C2 Si1 V5 in I4/mcm by r2SCAN → formation energy -0.61 eV per atom
Al1 Ir3 Mn2 in Cmmm by the RPA on formation and cohesion (on r2SCAN's orbitals) → RPA atomization energy per atom 5.56 eV per atom